Computed values

Crystal  Space group  Theory  Volume [Å³/atom]
trigonal Ga<sub>2</sub>AlAs<sub>3</sub>  P3m1  MACE-MPA-0 (machine-learned potential)  24
tetragonal PtCu<sub>2</sub>  I4/mmm  PET-OMat-S (machine-learned potential)  13